1. thermal atomic layer deposition of PtSi on the silicon-terminated PtSi(011) surface (lattice parameters b < a < c) from Pt(PF₃)₄ followed by SiHCl₃ and then H₂, doses: 10 Pa for 2 s then 100 Pa for 10 s then 100 Pa for 10 s, with 5 s purges: a mean-field microkinetic model on r²SCAN+rVV10//rev-vdW-DF2 (worse than guessing on published processes) (remark: this model missed its lab check; growth from the precursor alone may be false; saturation is unsure, as dense layers rebuild the surface; no growth of PtSi; that may be false, as this functional puts deposition too far uphill) net Pt GPC at 100 °C 0.00 atoms/nm², net Si GPC at 100 °C 0.00 atoms/nm², net Pt GPC at 200 °C 0.00 atoms/nm², net Si GPC at 200 °C 0.00 atoms/nm²